Calculated properties

HSE06 with spin-orbit coupling gives GeSb₄Se₄ [P3̄m1] a computed band gap of 0.2 eV.

DD-r2SCANH with spin-orbit coupling gives CsTlO₂ [P6₃/mmc] a computed band gap of 2.7 eV.

r2SCAN+rVV10 gives ScAlCO [P6₃mc] a computed band gap of 1.5 eV.

HSE gives BaBe₂As₂ [I4/mmm] a computed band gap of 0.7 eV.

r2SCAN+rVV10 predicts that FeCoPt2 [R-3m] has a computed band gap of 0.0 eV.

r²SCAN predicts that Mn₄Fe₂Zn [I4/mmm] has a computed band gap of 0.0 eV.

DFT-LDA predicts that Lu₂ScAu₂ [P4/mbm] has a computed band gap of 0.0 eV.

HSE predicts that CrO₃ (chromic anhydride) [Ama2] has a computed band gap of 3.6 eV. In experiments on it, the optical gap is 2.0 eV.